DFT results

decomposition of surface-bound RuO3 to surface-bound RuO2 and oxygen adatom on Ru(10-11); r2SCAN+rVV10//rev-vdW-DF2 (remark: this method puts whole depositions too far uphill); reaction energy relative to isolated adsorbed species, without coadsorbate interactions: -1.35 eV
β-Si3N4(0001) with 6.0 NH2 and 6.0 NH per nm², surface N atom (bonded to H, N and 2 Si; donating an H bond to N; 1.4 Å below the adsorbate-free surface's top heavy atom) beside reacted XeF2 (split into Xe (with no bond to the surface), F (with no bond to the surface) and F (on Si)), coverage 0.67 per nm²; r2SCAN ΔSCF on r2SCAN+rVV10 geometries (remark: its lab check passed, but had no case like this; other products may be lower); N 1s core-level binding energy (CLBE, from the surface's pre-adsorption vacuum level, aligned to one measured peak): 403.78 eV; XPS chemical shift of N 1s from the substrate component: 3.36 eV; initial-state part of BE(N 1s) − BE(substrate N 1s): 3.00 eV; N 1s final-state shift vs. the substrate line: 0.36 eV
silicon (Si); PBEsol; diagonal element of the isotropic on-site force-constant matrix of Si: 13.1 eV/Å²
perovskite-structured SrTiO3, (001) film at +2% biaxial strain, space group Ima2, pseudocubic axes a ≤ b; PBEsol (remark: not checked against measurements; the cell is polar, so this may be a frozen ferroelectric's response; omits the quantum motion that keeps real SrTiO3 non-polar); polarization estimated from nominal ionic charges: 26.2 μC/cm²
LuZn3 (space group Pnma), r2SCAN structure, axes b < a < c; PBEsol + Boltzmann transport with a constant relaxation time (remark: the same calculation in r2SCAN missed its lab check on Hall coefficients for a constant mean free path; a component's sign depends on the scattering that is assumed); normal Hall coefficient at 295 K (low field along a, negative for n-type conduction): 5.44 ×10⁻¹⁰ m³/C; weak-field ordinary Hall coefficient at 295 K with the magnetic field along the b axis: 0.271 ×10⁻¹⁰ m³/C; ordinary weak-field Hall coefficient at 295 K with the field along the c axis (negative for electron-like carriers): 4.03 ×10⁻¹⁰ m³/C; 295 K ordinary Hall coeff. (low field, avg. over directions, − for electrons, + for holes): 3.25 ×10⁻¹⁰ m³/C
InGaZnO4 quenched into the amorphous state at 3 K ps⁻¹, O atom (bonded to 1 In and 3 Zn at 1.89 to 2.47 Å), pristine structure from quench run 3; LAK on r2SCAN geometries (remark: such values missed their lab check; a learned potential made the glass); ¹⁷O C_Q: 2.29 MHz
gas-phase dissociative electron attachment e⁻ + GeMe3(NHMe) → GeMe2(NHMe)⁻ + CH3; r2SCAN-D4//ωB97X-D3(BJ) (remark: not checked against measurements); reaction threshold energy from thermochemistry at 0 K: 1.85 eV
R-stacked bilayer MoS2 sliding from the AbA BcB to the AbA CaC configuration, 0.5 GPa out-of-plane compression, bottom-to-top site notation, anions capitalized; LDA (remark: not checked against measurements); shear-type domain boundary energy (Frenkel-Kontorova): 1.200 eV/nm; tensile DW energy (FK model): 1.932 eV/nm; width of a tensile stacking boundary according to the Frenkel-Kontorova model: 5.18 nm